ErZn$_{2}$ [Imma] was studied in r2SCAN, where its shear modulus equals 49 GPa and its Young's modulus equals 121 GPa. Zr$_{6}$CN$_{2}$ [P$\bar{3}$1m] was studied in r2SCAN, where its shear modulus equals 78 GPa and its Young's modulus equals 198 GPa. Within r2SCAN, Mg$_{2}$Te$_{3}$O$_{8}$ [C2/c] is found to have a shear modulus of 35 GPa and a Young's modulus of 86 GPa. Within r2SCAN, MoB3 [R-3m] is found to have a shear modulus of 234 GPa and a Young's modulus of 550 GPa. Within r²SCAN+rVV10, Rb$_{2}$Ba(CO$_{3}$)$_{2}$ [R$\bar{3}$m] is found to have a shear modulus of 15 GPa and a Young's modulus of 41 GPa. Within r²SCAN+rVV10, La$_{3}$Sb$_{2}$Te [Immm] is found to have a shear modulus of 33 GPa and a Young's modulus of 83 GPa. Within r2SCAN, K3BaNb4O12 [Im-3m] is found to have a shear modulus of 121 GPa and a Young's modulus of 300 GPa. TbS$_{2}$ [P4/nmm] was studied in r²SCAN+rVV10, where its shear modulus equals 51 GPa and its Young's modulus equals 131 GPa. tetragonal NdCo2Ge2 (neodymium cobalt germanide) [I4/mmm] was studied in r²SCAN+rVV10, where its shear modulus equals 74 GPa and its Young's modulus equals 184 GPa. Within r²SCAN+U, fresnoite-type K$_{2}$V$_{3}$O$_{8}$ is found to have a shear modulus of 19 GPa and a Young's modulus of 50 GPa. Within r2SCAN, double perovskite La$_{2}$MgIrO$_{6}$ is found to have a shear modulus of 66 GPa and a Young's modulus of 174 GPa. Within r2SCAN, TbFe2Al10 [Cmcm] is found to have a shear modulus of 76 GPa and a Young's modulus of 184 GPa. Within r2SCAN, tetragonal AgBe2GaSe4 (silver beryllium gallium selenide) [I-42m] is found to have a shear modulus of 32 GPa and a Young's modulus of 83 GPa. Within r2SCAN, Ti8N5 [R-3m] is found to have a shear modulus of 99 GPa and a Young's modulus of 258 GPa. ZnCN$_{2}$ [I$\bar{4}$2d] was studied in r²SCAN+rVV10, where its shear modulus equals 23 GPa and its Young's modulus equals 64 GPa. BaSbO$_{2}$Br [Cmcm] was studied in r²SCAN+rVV10, where its shear modulus equals 23 GPa and its Young's modulus equals 60 GPa.